First-principles data

With r²SCAN+rVV10, we obtain for Al1 Cu1 In1 Na1 Te4 (space group I-4, No. 82) a B_0 of 40 GPa. With PBEsol, we obtain for TiCuAl4 (space group I4/mmm) an E_form of -0.32 eV atom⁻¹.